Compound & Space group & Case & Method & Remark & Result \\
\hline
gaseous ZnEt(NMe2) & - & name: (dimethylamido)(ethyl)zinc & ωB97M-V//ωB97X-D3(BJ) & the ion is at best metastable & proportion of Zn 4s character in the extra electron's orbital in the optimised anion structure 40 %; proportion of C 2p character in the extra electron's orbital in the optimised anion structure 10 %; proportion of C 2s character in the extra electron's orbital in the optimised anion structure 5 %; excess-electron MO fraction outside the free atoms' occupied AO shells (optimized anion) 38 %; root-mean-square radius of the excess electron's orbital at the optimized anion geometry 2.5 Å \\
F on O's site in amorphous In-Ga-Zn oxide (In:Ga:Zn = 10:1:1) & - & - & DFT-HSE06 & a learned potential made the glass; not checked against measurements & RMS deviation of the O vacancy filling reaction energy from its site average (source ½F2, q = +2 unfilled and +1 filled, electron chemical potential at the CBM) 0.37 eV \\
wurtzite ZnO doped with Li on 8.33% of cation sites and charge-compensated by vacancies on 4.17% of the O sites & - & zero external stress, random alloy modelled by one Zn44Li4O46 SQS & DFT-PBEsol & not checked against measurements & lattice parameter a 3.234 Å; c 5.220 Å \\
splitting of Si(OH)F2–CH3 (a cluster mimicking low-k organosilica) at the Si–C bond by OH⁻ under aqueous conditions & - & 3 extra explicit H2O, [etchant] = 1 M, associative pathway & PBE0-D3(BJ)/SMD//B3LYP-D4 & this method missed its lab check & overall free-energy barrier ΔG‡ (25 °C, largest climb from the reactants or any earlier minimum) 143.2 kJ/mol; log10 of the per-bond transition state theory rate in s⁻¹ at 25 °C in 1 M etchant -12.3 \\
stack of 5 WSe2 monolayers arranged as AbA BaB AcA BaB AbA & - & stacking notation starts at the bottom, capitals mark anions & rev-vdW-DF2 & not checked against measurements & energy of the valence band top measured from the vacuum level above -5.065 eV; conduction band edge with respect to the vacuum level above the slab -4.023 eV \\
gallium nitride & - & H_i–V_Ga complex, charge 0, spin 1, about Cs symmetry, nucleus: Ga with 4 N at 1.88 to 1.99 Å, 3.29 Å from the atom with the most spin, mean of 2 alike & DFT-HSE06 & the isotropic part lacks core polarization & principal value of A(⁶⁹Ga) closest to zero -8.70 MHz; ⁶⁹Ga principal hyperfine coupling constant (second largest in magnitude) -9.12 MHz; largest-magnitude principal value of the ⁶⁹Ga hyperfine tensor -9.62 MHz \\
LaPdHg & P-62m, #189 & relaxed using the r2SCAN functional & DFT-r2SCAN & - & Sharvin conductance per unit area through the (0001) plane 0.533 ×10¹⁵ S/m²; Sharvin conductance per unit area through the (10-10) plane 0.351 ×10¹⁵ S/m²; Sharvin conductance per unit area through the (11-20) plane 0.353 ×10¹⁵ S/m²; Sharvin conductance per unit area through the (10-11) plane 0.507 ×10¹⁵ S/m² \\
Pca2₁ HfO2 & - & film orientation (001), biaxial strain ε = +3% & r²SCAN+rVV10 & - & crystal volume per cation-sublattice site 34.57 Å3; mean polar displacement of the anions from their fluorite sites 0.248 Å; (σ_xx + σ_yy)/2 with z along the plane normal, tensile positive 12.2 GPa \\
P2O5-SiO2 glass with an atomic ratio Si:P of 8:1 (model composition Si32P4O74) & - & one HF molecule, at rest in the lowest-energy site of one cell, centered 2.23 Å from the nearest atom of the pristine glass, shortest contact H–O 1.48 Å & r²SCAN+rVV10 & the glass is a bond-switching model & total Bader charge of the molecule -0.06 e; molecular bond length 0.978 Å; greatest distance moved by any atom of the glass 0.18 Å; glass deformation energy E_def 0.12 eV \\
asymmetric 21.8° grain boundary (1 -5 3)/(1 -17 5) (Σ21) in fcc Ir & - & - & DFT-r2SCAN & - & circumradius of the largest empty Delaunay sphere through the nuclei 2.25 Å \\
PF2 adsorbed on Ru(0001) & - & - & rev-vdW-DF2 & - & shortest interfacial P–Ru bond, adsorbate P to surface Ru 2.26 Å; max. F-P bond length (adsorbate) 1.61 Å \\
amorphous Al2O3 with 7.2 OH per nm² & - & reaction Mo(CO)6 → Mo(CO)5* + CO at a full inhibitor layer of benzotriazole (bound by benzotriazole + OH* → C6H4N3* + H2O; 3.6 per nm²), less one molecule per cell,, 1.11 nm² cell, gas at 10 Pa & transition-state theory on ωB97M-V//r²SCAN+rVV10 & not checked against measurements; one patch of a glass that a learned potential made; the slab has a lower form; with estimated vibrations & log10 of the surface reaction rate constant relative to the adsorbed state, k in s⁻¹, T = 250 °C 0.0 \\
a regular O atom near the interface of amorphous Al2O3 on amorphous In3GaZn2O8 & - & 5.2 Å into the amorphous Al2O3 from interface 1, total charge +1, reaction: O-H → H on another O, sought towards the channel's middle & DFT-r2SCAN & one path at one site in one model; only H's modes are counted; not checked against measurements & zero-point energy contribution to the forward reaction barrier for hydrogen (¹H) -0.127 eV; ZPE correction to the forward barrier (D) -0.090 eV; ZPE(transition state) − ZPE(final state) for hydrogen -0.128 eV; zero-point energy correction to the reverse barrier for deuterium -0.091 eV; zero-point energy correction to the reaction energy, with hydrogen 0.001 eV; change in reaction energy due to zero-point energy, deuterated 0.001 eV \\
zinc-blende Si0.5Ge0.5 & - & H_i–V_Si complex, an ordered alloy, charge -2, spin 1/2, about Cs symmetry, nucleus: Si with 4 Ge at 2.41 to 2.47 Å, 2.47 Å from the atom with the most spin, mean of 2 alike & DFT-HSE06 & the isotropic part lacks core polarization & isotropic part of the ²⁹Si hyperfine tensor -55.2 MHz; anisotropic part b of the silicon-29 hyperfine interaction (where A∥ = a + 2b) -7.13 MHz \\
monoclinic ZrO2, space group P21/c, with Lu on 3.12% and Ta on 3.12% of cation sites & - & zero external stress, random alloy modelled by one Zr30LuTaO64 SQS & DFT-PBEsol & - & mean strain-clamped static permittivity, electronic plus ionic 20.7; minimum principal value of the static relative permittivity tensor at fixed strain 16.9; second-largest principal static permittivity at constant strain 21.6; ε_max^S (static, largest principal value) 23.7 \\
PdGa5 & I4/mcm, #140 & relaxed using the r2SCAN functional & PBEsol + Boltzmann transport with a constant mean free path & not checked against measurements & orbital MR (B ⊥ I, Bλ = 100 T nm, three-axis average) 3.8 %; orbital MR (B ⊥ I, Bλ = 1000 T nm, three-axis average) 110 %; ordinary (orbital) longitudinal magnetoresistance averaged over three axes at a field–mean-free-path product of 100 T nm 1.8 %; ordinary (orbital) longitudinal magnetoresistance averaged over three axes at a field–mean-free-path product of 1000 T nm 29 % \\
amorphous In-Ga-Zn-O (In:Ga:Zn = 1:2:1) & - & O atom (bonded to 3 Ga; 3.51 Å from the defect) at interstitial H (charge -1; as a hydroxyl; nearest metals Zn at 2.3 Å, Ga at 2.4 Å, Zn at 2.9 Å, In at 2.9 Å and Ga at 3.0 Å) & LAK on r²SCAN geometries & such values missed their lab check; a learned potential made the glass; metals trap two of the electrons, and in HSE06 such forms are almost never as stable as charge +1; includes a lasting rearrangement of the glass & ¹⁷O C_Q 6.05 MHz \\
the gas-phase dissociative ionization e⁻ + GeCl(OH)2 → GeCl(OH) + OH⁺ + 2 e⁻ & - & - & r²SCAN-D4//ωB97X-D3(BJ) & not checked against measurements & thermochemical threshold at 0 K 15.19 eV \\
the reaction Rh(acac)(cod)* → Rh(cyclo[CH2CH2CHCHCH2CHCHCH])(acac)* + H* on Rh(111) precovered with 2.5 CH3 per nm² & - & 1.57 nm² cell, acac: acetylacetonate, cod: 1,5-cyclooctadiene & rev-vdW-DF2 & the search may have missed a lower arrangement of the layer & transition-state C–H bond length for the bond being broken 1.52 Å; TS imaginary mode frequency with a frozen slab (absolute value) 917 1/cm; transition-state net Bader charge of the adsorbate -0.40 e; ΔE_ZPE‡ for the forward reaction -0.19 eV \\
polar orthorhombic (Pca21) Hf0.5Zr0.5O2 with C on 6.25% of the cation sites & - & zero external stress, random alloy modelled by one Hf15Zr15C2O64 SQS & DFT-r2SCAN & not checked against measurements & lattice parameter a 5.263 Å; lattice constant b 5.062 Å; c 5.077 Å \\
gas-phase ion-pair formation e⁻ + SiH3(CH2SiMe3) → SiH2(CH2SiMe3)⁺ (rearranged) + H⁻ + e⁻ & - & - & B2GP-PLYP-D3(BJ)//ωB97X-D3(BJ) & not checked against measurements & thermochemical threshold at 0 K 9.38 eV \\
normal O site near the interface of an amorphous Al2O3 film on amorphous InGa3Zn2O8 & - & 0.8 Å into the amorphous InGa3Zn2O8 from interface 2, total charge +1, reaction: O-H → H on another O, sought towards the channel's middle & DFT-r2SCAN & one path at one site in one model; an end point may not be fully relaxed; a higher saddle may be missing; not checked against measurements & barrier height for the reverse reaction 0.56 eV \\
diamond(100)-(2×1), with one H on each dimer atom & - & band of the bend of CH bonded to three C (the higher in wavenumber of 2 such; 24 modes per cell), supercell cross-section 1.0 nm² & rev-vdW-DF2 & - & intensity-weighted ⟨ν̃_harm⟩ 1200 1/cm \\
wurtzite InN & P63mc & - & PBEsol (partly with r²SCAN force constants) & the host's gap nearly or wholly closes in this functional & maximum phonon frequency 17.6 THz; orientation-averaged slow shear wave velocity 2.62 km s⁻¹; directionally averaged fast transverse sound velocity 2.79 km s⁻¹; directionally averaged longitudinal sound velocity 5.54 km s⁻¹ \\
aqueous cleavage of the Si-O bond of Si(CH2NH2)(OH)2-OSiH3 (a cluster model of a low-k film or a silane's monolayer) by water (helped by H3PO4) & - & 3 extra explicit H2O, [etchant] = 1 M, associative pathway & LC-ωPBE-D3(BJ)/SMD//B3LYP-D4 & this method missed its lab check & relative Gibbs energy of the pre-reactive complex (25 °C, separated reactants as zero) -51.6 kJ/mol; ΔG‡(TS1) vs. separated reactants (Si–O formation, 25 °C) -13.4 kJ/mol; free energy of intermediate 1 (adduct) at 25 °C with respect to the separated reactants -16.5 kJ/mol; ΔG of TS2 vs. separated reactants (H transfer, 25 °C) -4.6 kJ/mol; G(INT2, adduct) − G(separated reactants) at 25 °C -6.8 kJ/mol; Gibbs free energy change from the isolated reactants to the third transition state (coupled Si-O cleavage and H transfer) at 25 °C -3.6 kJ/mol \\
neutral Ti atom interacting with a neutral Cr atom in vacuum & - & positive sign corresponds to δ+ on Cr, lowest electronic state obtained & scalar-relativistic r²SCAN & - & dipole moment at a separation of 1.1 Å 0.19 D; dipole moment at a separation of 1.2 Å -0.09 D; dipole moment at a separation of 1.3 Å -1.63 D; dipole moment at a separation of 1.4 Å -1.47 D; dipole moment at a separation of 1.5 Å -1.42 D; dipole moment at a separation of 1.6 Å -1.73 D \\
atomic Si adsorbed on Si-terminated tetragonal WSi2(112) & - & - & rev-vdW-DF2 & - & net atoms-in-molecules (AIM) charge of the adsorbate 0.02 e; work function shift on adsorption at 1 adsorbate per 1.24 nm² 0.03 eV; upper end of the adsorbate's harmonic vibrational spectrum 239 1/cm \\
gas-phase dissociative ionization e⁻ + InMeBr → InBr + CH3⁺ + 2 e⁻ & - & - & ωB97M-V//ωB97X-D3(BJ) & not checked against measurements & thermochemical threshold at 0 K 10.37 eV \\
gas-phase reaction ZnCl(NHEt) → ZnCl(NH2) + C2H4 & - & - & ωB97M-V//PBE0-D3(BJ) & not checked against measurements & ΔH(298 K) of reaction 60.6 kJ/mol; free energy change ΔG for the reaction at 298 K, 1 bar 17 kJ/mol; free energy change ΔG for the reaction at 500 K, 1 bar -15 kJ/mol; free energy change ΔG for the reaction at 700 K, 1 bar -46 kJ/mol \\
wurtzite-type Al0.67Sc0.33N containing 8.33 at.% substitutional phosphorus on an anion basis & - & zero external stress, random alloy modelled by one Al32Sc16P4N44 SQS & r²SCAN+rVV10 & this method missed its lab check & ε_xx^∞ (x ⊥ c) 5.44; electronic dielectric constant along [0001] 5.89 \\
Pca2₁ Hf0.5Zr0.5O2 with 6.25% Sr on cation sites, compensated by vacancies on 3.12% of O sites & - & 0 GPa, one Hf15Zr15Sr2O62 quasirandom supercell, spatially uniform +P to −P switching, cross-plane oxygen motion through Pbcm & DFT-r2SCAN & not checked against measurements & energy barrier for polarization reversal 139.4 meV per formula unit; ΔE between final and initial polarization states, E_final − E_initial, with dopants kept on their original sites 0.7 meV per formula unit; spontaneous polarization P_s (half the switched charge along c) 63.5 μC/cm2 \\
amorphous In-Zn oxide (In:Zn = 5:1) & - & In atom (neighbours O at 2.01, 2.19, 2.19, 2.20 and 2.47 Å; H at 1.95 Å; nearest metal Zn at 2.96 Å; 1.95 Å from the defect) at an O vacancy holding two H (charge +1; as two H on metals; the missing O was bonded to 4 In and 1 Zn; nearest metals Zn at 1.9 Å, In at 2.4 Å, In at 2.6 Å, In at 2.8 Å and In at 2.8 Å) & LAK on r²SCAN geometries & a learned potential made the glass; the structure isn't a minimum in HSE06; the isotropic part lacks core polarization; this form is never the stable one in HSE06 & isotropic hyperfine constant A_iso of ¹¹⁵In 238 MHz; ¹¹⁵In HFCC (smallest-magnitude principal component) 214 MHz; intermediate-magnitude principal value of the ¹¹⁵In hyperfine tensor 217 MHz; ¹¹⁵In hyperfine coupling tensor principal component (largest in magnitude) 282 MHz \\